Sr2Mg3Zn6 (space group Cmmm) by r2SCAN -> zinc 3d occupation number per atom 10, normalized first moment of the occupied Zn 3d projected density of states about EF -7.47 eV
Zr2Ni3Rh3 (space group Pmmm) by r2SCAN -> net spin moment 0.23 Bohr magnetons per atom
MnInF5 (space group C2/c) by r²SCAN+U -> minimum Mn–F interatomic distance 2.02 Å, minimum In–F interatomic distance 2.04 Å
EuSi2 (space group P6/mmm), 151Eu Mössbauer spectrum by r2SCAN -> Eu isomer shift relative to EuF3 -8.3 mm/s, nuclear quadrupole coupling constant of europium 3.76 mm/s, Vzz at the Eu nucleus 2.99 ×10²¹ V/m², η of the EFG at Eu 0.16
Y5Ge3O (space group P6_3/mcm) by r2SCAN -> ωp 1.70 eV, vF,rms 2.67 ×10⁵ m/s, electrical resistivity times electron MFP 47.5 ×10⁻¹⁶ Ω m², smallest intraband plasma frequency 1.64 eV, maximum plasma frequency 1.80 eV, best-axis ρλ 35.1 ×10⁻¹⁶ Ω m²
YSc2Sn (space group P4/mmm) by r2SCAN -> mean imaginary dielectric constant ε₂ due to interband transitions at wavelengths of 800 to 2500 nm 26
Lu15YO24 (space group C2) by r2SCAN -> average QTAIM atomic volume of Lu 12.3 Å³, average QTAIM atomic volume of Y 12.7 Å³, average QTAIM atomic volume of O 15.1 Å³
ScMg2Cu9 (space group R-3m) by r2SCAN -> E_form -0.14 eV atom⁻¹
La2FeInO6 (space group P21/c) by r²SCAN+U -> modulus of elasticity in shear 71.3 GPa, elastic modulus (E) 187 GPa, Poisson's ratio ν 0.31, calculated density 6.85 g cm⁻³, modulus of hydrostatic compression 167 GPa, Ranganathan–Ostoja-Starzewski anisotropy index 0.11
LiPbPuCl6 (space group P-31c) by r²SCAN+rVV10 shifted to the HSE06 gap -> zero-frequency electronic refractive index 1.79, electronic contribution to the dielectric constant 3.20, n at 589 nm 1.82, birefringence in the long-wavelength limit 0.022, birefringence Δn at 589 nm 0.023, Abbe number 40
KRuV2O8 (space group C2/m) by r2SCAN -> E_form -2.08 eV atom⁻¹
Sr2PdZn (space group R3m) by r²SCAN+rVV10 -> Vzz at the Pd nucleus 6.05 ×10²¹ V/m², η of the EFG at Pd 0.00, Pd quadrupolar coupling constant CQ (absolute value) 96.6 MHz, highest Pd NQR frequency 29.0 MHz, Vzz at the Zn nucleus 7.32 ×10²¹ V/m², η of the EFG at Zn 0.00